Simulation summary

[HSE06+D3(BJ)] Ta3MoS7Se [R3m], neutral nitrogen in an interstitial position (N_i), 36-atom cell, μ_i = μ_i(pure element) (remark: doubtful: it includes the strain energy of another functional's geometry): defect formation enthalpy ΔH_f = 1.38 eV
[LDA] CoPd [P-6m2]: magnetic moment per atom = 1.08 μB per atom [observed: CoPd (phase not stated): saturation moment per atom = 1.16 μB]